Simulation summary

Crystal; Space group; System; Method; Remark; Result
gas-phase reaction TiBr4 + H2S → TiBr3(SH) + HBr; -; -; PBE0-D3(BJ); -; "magnitude of the imaginary vibrational frequency at the first-order saddle point 221 cm⁻¹; length of the S-H bond being cleaved at the first-order saddle point 1.760 Å; length of the Ti-Br bond being cleaved at the first-order saddle point 2.931 Å; r‡(Br···H), forming 1.589 Å; r‡(Ti···S), forming 2.417 Å"
gas-phase DEA channel Co(CO)2 + e⁻ → Co(CO)⁻ + CO; -; -; PBE0-D3(BJ)//ωB97X-D3(BJ); "not checked against measurements; the double hybrid and the other functionals disagree"; thermochemical threshold E_th(0 K) 1.01 eV
the reaction Ir(MeCp)(cod)* + O* → Ir(cyclo[C(CH2)CHCHCHCH])(cod)* + OH* on Ir(111); -; cod: 1,5-cyclooctadiene; rev-vdW-DF2; this method missed its lab check; activation energy relative to the separately adsorbed reactants 1.14 eV
PdSi; Pnma; interstitial Pd; PBEsol + defect scattering theory; not checked against measurements; average residual resistivity per at.% over crystal directions, dilute limit 8.07 μΩ cm per at.%
SiO2(0001) (α-quartz, 9.7 geminal SiOH/nm²); -; etch step (*O)2SiF2 + HCl(g) + NH3(g) → (*O)SiClF2 + *OH + NH3(g) (HCl breaking the Si-O back bond, with NH3 as the proton's relay), 1.44 nm² surface cell; r²SCAN+rVV10; the saddle covers only a later part of the step; out-of-plane dipole change per cell at the transition state (relative to the surface before reaction, positive outwards) 0.21 e Å
Ti2GeC MAX phase; P63/mmc; r2SCAN structure; HSE06 + Boltzmann transport with a constant mean free path; "the same calculation in r2SCAN missed its lab check; a component's sign depends on the scattering that is assumed"; "ordinary Hall coefficient R_0 at 295 K in a weak field parallel to a (negative for electron-like carriers) -1.66 ×10⁻¹⁰ m³/C; ordinary weak-field Hall coefficient at 295 K with the field along the c axis (negative for electron-like carriers) -1.88 ×10⁻¹⁰ m³/C; orientationally averaged weak-field ordinary Hall coefficient at 295 K -1.73 ×10⁻¹⁰ m³/C"
Si2N2O; Cmc21; Fe on Si's site, charge -1, spin 5/2, about C1 symmetry, nucleus: Si with 1 O at 1.63 Å and 3 N at 1.67 to 1.74 Å, 2.99 Å from the atom with the most spin; HSE06 hybrid DFT; the isotropic part lacks core polarization; "²⁹Si HFC A_xx (principal value of smallest magnitude) -1.87 MHz; ²⁹Si principal hyperfine coupling constant (intermediate in magnitude) -2.28 MHz; largest-magnitude principal component of A(²⁹Si) -3.66 MHz"
interstitial B at the L1_2 Al3Sc Σ5 (310)[001] symmetric tilt grain boundary; -; segregant areal density 1.89 nm^-2; r2SCAN meta-GGA; -; "smallest distance between an boron atom and any aluminum atom 2.05 Å; smallest distance between an boron atom and any scandium atom 2.29 Å; Δδ_n (normal expansion, relative to clean GB) 0.05 Å"
cubic AlRh; Pm-3m; V_Rh–C complex; PBEsol on rescaled r²SCAN geometries; not checked against measurements; "base-10 logarithm of the number of vacancies per host atom needed to bind half of the carbon atoms at 100 °C -17.0; base-10 logarithm of the number of vacancies per host atom needed to bind half of the carbon atoms at 400 °C -9.7; base-10 logarithm of the number of vacancies per host atom needed to bind half of the carbon atoms at 800 °C -6.4"
an isolated pair of neutral Li and Ir atoms; -; lowest electronic state found, relative to the separate atoms; scalar-relativistic Hartree-Fock; not checked against measurements; "interaction potential at an internuclear distance of 0.4 Å 719.9 eV; interaction potential at an internuclear distance of 0.45 Å 515.3 eV; interaction potential at an internuclear distance of 0.5 Å 375.7 eV; interaction potential at an internuclear distance of 0.6 Å 210.3 eV"
reaction MoH2(cyclo[CCHCHCHCH])(Cp)* → MoH2(Cp)* + cyclo[CCHCHCHCH]* on Si-terminated tetragonal MoSi2(112); -; -; optB88-vdW//rev-vdW-DF2; this method puts whole depositions too far uphill; reaction energy for separately adsorbed reactants and products -0.17 eV
zinc-blende GeSi; F-43m; Mg on Si's site, ordered model, charge -2; r²SCAN + T-matrix; "not checked against measurements; the change in the bonds probably reaches beyond the atoms calculated; the real, disordered material conducts heat much less well"; phonon frequency at the scattering resonance 2.3 THz
Al(Me-amd) adsorbed on Al-terminated θ-CuAl2(001) precovered with 10.9 Al per nm²; -; 1.46 nm² cell, Me-amd: N,N'-dimethylacetamidinate; rev-vdW-DF2; the surface itself rearranges; "nearest-neighbor distance from adsorbate Al to surface Al 2.66 Å; shortest adsorbate-to-substrate N–Al bond distance 1.93 Å; internal Al-N bond length of the adsorbate 1.94 Å; longest C–N bond in the adsorbed species 1.47 Å; length of the C–C bond in the adsorbed state 1.51 Å"
H interstitial in amorphous In-Ga-Zn-O (In:Ga:Zn = 2:1:2); -; 161-atom supercell, sample 4; HSE06 (relaxed in HSE06) + transition-state theory with r²SCAN prefactors; "a learned potential made the glass; the activation energy is too high, to judge by measurements; corrected for the glass's own relaxation"; "log10(D [cm²/s]) (q = +1, T = 100 °C) -17.6; log10(D [cm²/s]) (q = +1, T = 200 °C) -14.2; log10(D [cm²/s]) (q = +1, T = 300 °C) -12.0; log10(D [cm²/s]) (q = +1, T = 400 °C) -10.5"
rutile GeO2; P42/mnm; Mo on Ge's site, in its lowest form at each charge; HSE06 hybrid DFT; "the supercell may bias an open shell's anisotropy; not checked against measurements"; "CTL (+1/0) referenced to the valence band edge, cell volume changed hydrostatically by -1.5% 2.484 eV; CTL (+1/0) referenced to the valence band edge, cell volume changed hydrostatically by +1.5% 2.425 eV; thermodynamic transition level ε(+1/0) relative to the valence band maximum under -2% biaxial strain in the (001) plane 2.535 eV; thermodynamic transition level ε(+1/0) relative to the valence band maximum under +2% biaxial strain in the (001) plane 2.429 eV; (+1/0) charge transition level above the VBM at -1% strain under uniaxial stress along [100] 2.467 eV; (+1/0) charge transition level above the VBM at +1% strain under uniaxial stress along [100] 2.452 eV"
elementary step *SiH2Br2 → *SiHBr2 + *H on the Si/Ti-terminated (131) facet of TiSi2 (C54 structure, a < b < c); -; -; optB88-vdW//rev-vdW-DF2; "the same calculation in rev-vdW-DF2 missed its lab check; the barrier may be too low, as DFT didn't follow the whole path; it probably has a faster way to split"; TS energy vs. gas-phase reactant -1.60 eV